First-principles data

When ordered Ba2PtHf0.5Ti0.5O6 in R3m is calculated with HSE06, the calculated minimum direct energy gap is 4.12 eV and the calculated band gap with SOC is 3.84 eV.

When O20S3Te6 in Pm is calculated with r²SCAN+D4, the shear modulus μ is 18 GPa and the elastic modulus (E) is 45 GPa.

When BrInPb2Te2 in P2_1/m is calculated with r²SCAN+rVV10, the heat of formation is -0.56 eV/atom.

When the (311) face of LiMg2Pd in Fm-3m is calculated with r2SCAN, the E_surf is 1.03 J/m2.